Calculations on B2 MgY (atoms initially in the CsCl-type arrangement) with PET-OMat-S (machine-learned potential) yield a shear modulus (Hill average) of 21.87 GPa, a Young's modulus (Hill average) of 55.45 GPa, an elastic constant C11 of 51.40 GPa, an elastic constant C12 of 34.00 GPa, an elastic constant C44 of 39.80 GPa and a Poisson's ratio (Hill average) of 0.268. Experiment gives it a shear modulus of 26.8 GPa (Voigt average from measured stiffnesses), a C11 of 53.3 GPa, a C12 of 36.4 GPa and a C44 of 39 GPa.
Calculations on cubic CdS (#216) with PBEsol+D3(BJ) yield a shear modulus (Hill average) of 15.11 GPa, a Young's modulus (Hill average) of 42.35 GPa, an elastic constant C44 of 24.66 GPa, a transverse speed of sound in a polycrystal of 1.730 km/s and an elastic Debye temperature of 202.9 K. In experiments on CdS (P63mc), the Young's modulus is 42 GPa. In experiments on CdS (hexagonal, P63mc), the shear modulus is 15 GPa (293 K, polycrystal average from single-crystal data). In experiments on CdS (wurtzite, P63mc), the transverse speed of sound is 1.84 km/s and the Debye temperature is 219.32 K (from elastic constants).
Calculations on bcc Fe with SevenNet-l3i5 (machine-learned potential) yield a shear modulus (Hill average) of 56.68 GPa, a Young's modulus (Hill average) of 143.7 GPa, an elastic constant C11 of 134.7 GPa, an elastic constant C12 of 87.26 GPa, an elastic constant C44 of 100.2 GPa and a Poisson's ratio (Hill average) of 0.268. In experiments on Fe (Im-3m), the shear modulus is 81.4 GPa (α), the Young's modulus is 211 GPa (ferrite (bcc), 293 K, dynamic technique), the C11 is 230 GPa (bcc), the C12 is 135 GPa (bcc), the C44 is 112 GPa (bcc, extrapolated to 0 K) and the Poisson's ratio is 0.288 (300 K).
With PBEsol, we obtain for As2 Se3 Y4 (#187) a shear modulus (Hill average) of 23.22 GPa, a Young's modulus (Hill average) of 61.79 GPa, an elastic constant C11 of 102.7 GPa, an elastic constant C12 of 59.41 GPa, an elastic constant C13 of 26.93 GPa and an elastic constant C33 of 117.0 GPa.
With MACE-MPA-0 (machine-learned potential), we obtain for cubic perovskite RbPbBr3 a shear modulus (Hill average) of 7.03 GPa, a Young's modulus (Hill average) of 18.88 GPa, an elastic constant C11 of 43.71 GPa, an elastic constant C12 of 8.28 GPa, an elastic constant C44 of 3.35 GPa and a Poisson's ratio (Hill average) of 0.343.
With PBE, we obtain for ordered MgSn0.75Si0.25P2 (#156) a shear modulus (Hill average) of 21.70 GPa, a Young's modulus (Hill average) of 57.33 GPa, an elastic constant C11 of 86.70 GPa, an elastic constant C12 of 46.73 GPa, an elastic constant C13 of 28.77 GPa and an elastic constant C33 of 98.15 GPa.
With PET-OMat-S (machine-learned potential), we obtain for Ga2AlSbAs2 (Imm2) a shear modulus (Hill average) of 33.51 GPa, a Young's modulus (Hill average) of 83.50 GPa, a Poisson's ratio (Hill average) of 0.246, a Vickers hardness (empirical estimate) of 5.060 GPa, a longitudinal speed of sound in a polycrystal of 4.602 km/s and a transverse speed of sound in a polycrystal of 2.671 km/s.
Calculations on Al2 Sn1 Zr1 (#25) with PET-OMat-S (machine-learned potential) yield a shear modulus (Hill average) of 42.58 GPa, a Young's modulus (Hill average) of 108.3 GPa, a Poisson's ratio (Hill average) of 0.272, a longitudinal speed of sound in a polycrystal of 5.027 km/s, a transverse speed of sound in a polycrystal of 2.814 km/s and an elastic Debye temperature of 341.4 K.
Calculations on Ca3NSb (Pm-3m) with MACE-MPA-0 (machine-learned potential) yield a shear modulus (Hill average) of 44.26 GPa, a Young's modulus (Hill average) of 106.3 GPa, an elastic constant C11 of 112.4 GPa, an elastic constant C12 of 32.83 GPa, an elastic constant C44 of 47.54 GPa and a Poisson's ratio (Hill average) of 0.201.
Calculations on C1 S1 Zn3 (#47) with MACE-MPA-0 (machine-learned potential) (remark: doubtful: it relaxed to a cell whose proportions differ from the given one's by over 8%) yield a shear modulus (Hill average) of 22.73 GPa and a Young's modulus (Hill average) of 59.73 GPa.
With PET-OMAD-S (machine-learned potential), we obtain for ordered Ta0.5Nb0.5N (#156) a shear modulus (Hill average) of 46.90 GPa, a Young's modulus (Hill average) of 132.4 GPa, an elastic constant C11 of 271.8 GPa, an elastic constant C12 of 202.8 GPa, an elastic constant C13 of 220.1 GPa and an elastic constant C33 of 519.6 GPa.
Calculations on ordered ZnS0.25Se0.5Te0.25 (#8) with PET-OMAD-S (machine-learned potential) yield a shear modulus (Hill average) of 27.86 GPa, a Young's modulus (Hill average) of 72.55 GPa, a Poisson's ratio (Hill average) of 0.302, a longitudinal speed of sound in a polycrystal of 4.317 km/s, a transverse speed of sound in a polycrystal of 2.300 km/s and an elastic Debye temperature of 269.7 K.